Within PBEsol+U, CrSnO2 (P63/mmc) is found to have a spin polarisation near the Fermi level of 5.44 % and a largest spin moment on one atom of 3.051 μB.

Ta2WMn (Fm-3m) was studied in PET-OMat-S (machine-learned potential), where its shear modulus (Hill average) equals 87.90 GPa, its Young's modulus (Hill average) equals 234.9 GPa, its elastic constant C11 equals 376.7 GPa, its elastic constant C12 equals 170.8 GPa, its elastic constant C44 equals 79.09 GPa and its Poisson's ratio (Hill average) equals 0.337.

Within r²SCAN+D3(BJ), SbNbSe4 (C2/m) is found to have a density of states within about 0.4 eV of the Fermi level of 0.255 states/eV per atom.

Pt6Ag3AuCu4 (P1) was studied in r2SCAN, where its density equals 15.58 g/cm³, its mean distance to the nearest neighbour equals 2.643 Å, its lattice constant a equals 4.862 Å, its lattice constant b equals 7.137 Å, its lattice constant c equals 7.138 Å and its mean distance from Ag to its 12 nearest neighbours equals 2.787 Å.

Within r2SCAN, ZnIn2SiO6 (R-3) is found to have a lattice constant a of 5.271 Å and a lattice constant c of 12.97 Å.

Within r2SCAN, Pd2Au3In8 (100) (Cmmm) (9.2 Å film) is found to have a calculated band gap of 0.00 eV.

Within SOGGA, Ag substituting for Cu in Ca2Pt3CuGa4 (P-4m2) (1 in 4) (remark: doubtful: it includes the strain energy of another functional's geometry) is found to have a substitution energy of -0.03 eV.

VCr (110) (Imma) (3.5 Å film) was studied in r2SCAN (remark: doubtful), where its density of states within about 0.2 eV of the Fermi level equals 1.095 states/eV per atom.

Zn2HfGeO6 (R3) was studied in PBEsol, where its bulk modulus equals 172 GPa.

Within PBEsol, a (311) film of Ag (about 10 Å thick, with Al for the outermost Ag) is found to have a mean distance to the nearest neighbour of 2.657 Å, a height between the outermost atoms of 7.654 Å and a distance from a replaced site to the nearest atom of the rest of the film of 2.602 Å.

Within HSE06, In2TiFCl4 (P4/mmm) is found to have a net moment of 0.12 μB per atom.

Bi substituting for Te in Cs2TeI4 (I4/mmm) (1 in 4) was studied in optB88-vdW (remark: doubtful: it includes the strain energy of another functional's geometry), where its substitution energy equals -0.36 eV.

Mn substituting for Cu in Cu2Al2S3Se (C2) (1 in 8) was studied in PBEsol, where its substitution energy equals 1.22 eV.

As substituting for Sn in stannite Cu2CdSnS4 (I-42m) (1 in 4) was studied in PBEsol, where its substitution energy equals 1.46 eV.

Ir substituting for Pt (12-fold site) in Pt5InGe (P4/mmm) (1 in 20) was studied in PBEsol, where its density of states within about 0.4 eV of the Fermi level equals 0.551 states/eV per atom.

A neutral Si vacancy defect in ordered Ge0.75Si0.25 (Pmc21) (32-atom cell, Ge-rich) was studied in PBEsol, where its defect formation energy equals 2.35 eV.

Within HSE12s, Hf3Co2Au3 (10-10) (P-62m) (18.0 Å film) is found to have a calculated band gap of 0.00 eV.

A neutral C vacancy defect (site 3 of 3) in TiTaNb2C3 (R3m) (28-atom cell) was studied in HSE06, where its density of states within about 0.4 eV of the Fermi level equals 0.247 states/eV per atom.

Within LDA, Cd3Y3PtCu2 (P-62m) is found to have a calculated band gap of 0.00 eV.

Mo2Pd3 (110) (I4/mmm) (5.8 Å film) was studied in PBEsol, where its calculated band gap equals 0.00 eV.

ordered BaS0.25Se0.75 (11-20) (R-3m) (4.6 Å film) was studied in HISS, where its ionization potential equals 5.01 eV.

Te substituting for Se (site 1 of 5) in Mg2Cd4SSe5 (Pm) (1 in 10) was studied in DD-r²SCANH, where its calculated widest gap near the Fermi level equals 2.614 eV and its calculated gap between filled and empty levels equals 2.614 eV.

Within r2SCAN, BeAg2SiSe4 (I-4) is found to have an energy of formation of -0.48 eV per atom.

Pd3PtAu2Zn2 (I4mm) was studied in r2SCAN, where its density equals 14.28 g/cm³, its mean distance to the nearest neighbour equals 2.654 Å, its lattice constant a equals 4.154 Å, its lattice constant c equals 14.00 Å, its mean distance from Pd to its 13 nearest neighbours equals 2.817 Å and its mean distance from Pt to its 13 nearest neighbours equals 2.818 Å.